Task: estimate the DFT (r2SCAN) result for orthorhombic Sc<sub>3</sub>Si in No. 62.
Answer: DOS(E<sub>F</sub>) 0.55 per eV per atom